Calculated properties

formula	case	method	remark	result
amorphous SiO2 surface with OH at an areal density of 4.1 nm⁻²	Ru atom (bonded to 3 O of the surface) of the adsorbed product of the step O-H* + O-Ru(EtCp)* → (O)2Ru* + EtCpH (earlier: Ru(EtCp)(dmpd) binds at O-H and loses dmpd as Hdmpd; dmpd = 2,4-dimethylpentadienyl), coverage 0.69 × 10¹⁴ cm⁻²	r2SCAN on r2SCAN+rVV10 geometries	one small patch, and a learned potential made the glass; the surface is metastable, as it has a lower form; the product may have lower forms; less sure, as electrons probably drifted into a level that the hole pulls down	Bader charge of Ru (with the core hole, counting its charge) 1.20 e; local spin moment of Ru (with the core hole) 2.49 μB; adsorbate's gain of Bader electrons with the core hole (which overstates the charge transfer) 0.93
uncovered (110) face of tungsten	Ru atom (in C8H10O2Ru; bonded to 6 C, and to 2 W of the surface) of the adsorbed product of the step Ru(dmbd)(CO)3 → Ru(dmbd)(CO)2* + CO* (dmbd = 2,3-dimethylbutadiene), coverage 0.88 × 10¹⁴ cm⁻²	r2SCAN on r2SCAN+rVV10 geometries	the product may have lower forms	Bader charge of Ru (ground state) 0.32 e; Bader charge of Ru (with the core hole, counting its charge) -0.03 e; adsorbate's gain of Bader electrons with the core hole (which overstates the charge transfer) 1.01
Ru_i in a-SiCN:H ([H] = 21 at.%)	charge +3 e, most stable site in each amorphous cell, cell-averaged	r2SCAN	the glass is a bond-switching model; charge or spin leaves the guest in some cells; the guest binds to a flaw of the glass in some cells	Bader charge of Ru 0.20 e; net spin moment 2 μB
amorphous HfO2 surface with F at an areal density of 6.7 atoms/nm²	Ru atom (bonded to 10 C, and to Hf of the surface) of intact adsorbed RuCp2, coverage 0.84 × 10¹⁴ cm⁻²	r2SCAN on r2SCAN+rVV10 geometries	one small patch, and a learned potential made the glass; the surface is metastable, as it has a lower form	Bader charge of Ru (ground state) 0.58 e; Bader charge of Ru (with the core hole, counting its charge) 0.37 e; adsorbate's gain of Bader electrons with the core hole (which overstates the charge transfer) 0.11
1 ML H(fcc)/Ru(0001)	surface Ru atom (bonded to 3 H and 9 Ru, and to Si of the adsorbate; 0.1 Å above the adsorbate-free surface's top heavy atom) beside intact adsorbed SiH3(NEt2), coverage 0.99 × 10¹⁴ cm⁻²	r2SCAN on r2SCAN+rVV10 geometries	-	Bader charge of Ru (ground state) 0.20 e; Bader charge of Ru (with the core hole, counting its charge) -0.10 e